Calculated properties

1. triclinic Sr4CoMn2O9 [P1, triclinic]: r2SCAN+U 45 component of the elastic stiffness tensor in Voigt notation -1.1 GPa, 46 component of the elastic stiffness tensor in Voigt notation 3.9 GPa, 56 component of the elastic stiffness tensor in Voigt notation 1.4 GPa